First-principles data

RhSn [P2<sub>1</sub>3] by DFT-PBE => shear modulus μ 55.2 GPa, tensile modulus 146 GPa
LiHoP<sub>2</sub>S<sub>6</sub> [P-31c] by r2SCAN+rVV10 => shear modulus μ 15 GPa, tensile modulus 38 GPa